Computed values

According to PBE+U, ordered Zr0.25Hf0.75O2 in Immm, #71 has a hole mass (harmonic mean over directions) of 2.268 m_e. At the DFT (PBEsol) level, ordered Mg0.25Cd0.75Te in Amm2, #38 shows a hole mass (harmonic mean over directions) of 0.187 m_e.